DFT results

Fe3RhCo2(110) surface in #123, 4.0 Å thick | GGA-PBEsol | net magnetic moment: 2.19 μB per atom
Mg2CdZnS4 in Cm | GGA-PBEsol | transverse speed of sound in a polycrystal: 2.459 km/s | elastic Debye temperature: 293.1 K
Ta2V3W in #166 | HSE | calculated band gap: 0.00 eV
TaNb3Rh12 in Im-3m | MACE-MPA-0 (machine-learned potential) | shear modulus (Hill average): 140.8 GPa | Young's modulus (Hill average): 360.0 GPa | highest zone-centre vibration of the computed cell: 222.6 cm⁻¹ | energy of mixing from TaRh3 and NbRh3 in the Pm-3m structure: -1.948 meV/atom | Poisson's ratio (Hill average): 0.279 | longitudinal speed of sound in a polycrystal: 6.242 km/s
AgCuTl2Cl6 in I4/mmm, neutral Tl-on-Cl antisite (site 2 of 2), 30-atom cell | BLYP | density of states within about 0.4 eV of the Fermi level: 0.252 states/eV per atom
alpha-MoB2 in P6/mmm, Sc substituting for Mo, 1 in 8 | r²SCAN | substitution energy: -3.15 eV
CaScSe2(10-10) surface in #166, 3.4 Å thick | SOGGA | density of states within about 0.2 eV of the Fermi level: 0.851 states/eV per atom
Ti2Ni in I4/mmm, (101) surface, 14.2 Å film | MS1 | density of states within about 0.2 eV of the Fermi level: 0.870 states/eV per atom
full-Heusler TiPd2Sn(110) surface, 6.8 Å thick | r²SCAN+D3(BJ) | work function: 4.44 eV
NiHfAs2 in P4/nmm, (100) surface, 3.8 Å film | r²SCAN | surface energy: 0.93 J/m²
Pb3Ga3Ge2SbO14 in #150, neutral Sb-on-Ga antisite defect, calculated in a cell of 46 atoms | HSE | mean outward shift of the defect site's first shell of neighbours: 0.026 Å | largest shift of a host atom: 1.314 Å
GeNO2 in Pm | HSE06+D3(BJ) | calculated widest gap near the Fermi level: 5.468 eV | calculated gap between filled and empty levels: 5.468 eV
TaVO5 in #62, substitutional As on the O site (site 1 of 4), substitution level 1/20 | HSE | calculated gap between filled and empty levels: 0.000 eV
Zr5TiZn6 in #65, neutral Zn vacancy (next to 1 Ti, 6 Zn and 7 Zr), 36-atom simulation cell, with respect to the elemental phases | HSE (remark: doubtful: it includes the strain energy of another functional's geometry) | formation energy: 2.04 eV
W4Ag in I4/m, Au substituting for Ag, 1 in 5 | HSE | density of states within about 0.4 eV of the Fermi level: 0.562 states/eV per atom
RbLiPdF6 in P312, (11-20) surface, 7.9 Å film | r²SCAN | ionization potential: 7.69 eV